DFT results

BaSn2Bi2 [R-3m] | HSE | calculated band gap with spin-orbit coupling 0.00 eV
Sr2MgPd4In3 [P-4m2] | r²SCAN | mean Bader charge (Sr) 1.42 e | mean Bader charge (Mg) 1.43 e | mean Bader charge (Pd) -1.19 e | mean Bader charge (In) 0.16 e
Cu2PS3 [Imm2] | r²SCAN | colour CIELAB (L*) 59 | colour CIELAB (a*) 6 | colour CIELAB (b*) -8 | colour CIELAB (C*) 9
La4Ni3Ga [Pmm2] | r²SCAN | states at the Fermi level 0.76 per eV per atom
RhSe2 [Pnnm] | r²SCAN | states at the Fermi level 0.79 per eV per atom
Mg2Au6Al [P42/mnm] | r²SCAN | colour CIELAB (L*) 91 | colour CIELAB (a*) 0.00 | colour CIELAB (b*) 5 | colour CIELAB (C*) 5
Ti8Ga4C3N [P-3m1] | r²SCAN (remark: metallic, and in good metals electrons carry most of the heat) | bulk over shear modulus 1.29 | longitudinal sound speed 7.57 km/s | transverse sound speed 4.67 km/s | mean sound speed 5.16 km/s | Debye temperature 646 K | minimum lattice thermal conductivity 1.7 W/(m K)
CrNi5Pt6 [Immm] | r²SCAN | states at Fermi level with spin-orbit coupling 1.03 per eV per atom | cohesive energy with spin-orbit coupling 4.94 eV/atom
LaScMgGe2 [I-4m2] | r²SCAN | absorption of a small sphere in water (400 to 700 nm) 15 μm²/μm³ | absorption of a small sphere in water (700 to 1350 nm) 4.5 μm²/μm³
C6H18I4N2Pb [P21/c] | r²SCAN+rVV10 | nearest neighbours (N–H) 1.03 Å | nearest neighbours (H–C) 1.09 Å | nearest neighbours (H–I) 2.60 Å | nearest neighbours (Pb–I) 3.19 Å
KBe2H5 [C2] | r²SCAN | volume 11 Å³ per atom
RbPb3Cl7 [C2/m] | HSE | calculated least direct gap 4.29 eV | calculated band gap with spin-orbit coupling 3.54 eV | calculated least direct gap with spin-orbit coupling 3.68 eV
Na6Pb3P4S16 [R3m] | r²SCAN | bulk over shear modulus 1.76 | longitudinal sound speed 3.58 km/s | transverse sound speed 2.03 km/s | mean sound speed 2.26 km/s | Debye temperature 235 K | minimum lattice thermal conductivity 0.52 W/(m K)
La6Ir2Te3Se [C2/m] | r²SCAN+rVV10 | mean Bader basin volume (La) 23.3 Å³ | mean Bader basin volume (Ir) 34.3 Å³ | mean Bader basin volume (Te) 42.2 Å³ | mean Bader basin volume (Se) 33.8 Å³
C2H8Cl2CoN4S2 [Cc] | r²SCAN+rVV10 | energy of formation -0.4 eV per atom
La2TeO6 [P212121] | r²SCAN | mean electron mass 0.75 electron masses
MgMn3TiO8 [Cm] | r²SCAN+U | mean Bader basin volume (Mg) 5.4 Å³ | mean Bader basin volume (Mn) 7.6 Å³ | mean Bader basin volume (Ti) 6.8 Å³ | mean Bader basin volume (O) 14.0 Å³
VRh4CuGa2 [P4/mmm] | r²SCAN | resistivity times mean free path along worst axis 24.7 ×10⁻¹⁶ Ω m² | spin polarisation of current -4 %
Y3Rh9Sn3B2 [P-62m], 119Sn Mössbauer spectrum | r²SCAN | isomer shift against CaSnO3 or SnO2 (Sn) 1.37 mm/s | quadrupole splitting (Sn) -0.73 mm/s | field gradient Vzz (Sn) 8.43 ×10²¹ V/m² | field gradient's asymmetry (Sn) 0.49
K2Mo(BO3)2 [P-1] | r²SCAN+U | mean electron mass 3.70 electron masses
Zn4GaAl4 [I4/mmm] | r²SCAN | states at the Fermi level per eV per atom of its element (Zn 3d) 0.014 | states at the Fermi level per eV per atom of its element (Ga 4s) 0.21 | states at the Fermi level per eV per atom of its element (Ga 4p) 0.20 | states at the Fermi level per eV per atom of its element (Al 3p) 0.29
Ca2Pd4AlSn3 [P-4m2] | r²SCAN | states at the Fermi level 0.51 per eV per atom
MgWRh2 [P4/mmm] | r²SCAN | volume 15 Å³ per atom
FeNb2O6 [Pbcn] | r²SCAN+U | Curie Weiss temperature 3.2 K